First-principles data

* Ta2MoN2 in P4/nmm: DFT (r2SCAN) net magnetic moment 0.00 μB/atom